DFT results

Formula & Symmetry & Case & Method & Result \\
\hline
ReMoTe$_4$ & P$\bar{6}$m2 & at a pressure of 1 GPa & LDA & Fermi-level density of states 0.683 states/eV per atom; near-E$_F$ spin polarization 16.51 %; maximum local spin moment 0.396 μB \\
TaGeSi & I4mm & in the unit cell of WGeSi & LDA & Fermi-level density of states 0.259 states/eV per atom; mean Fermi speed 8.262 10⁵ m/s \\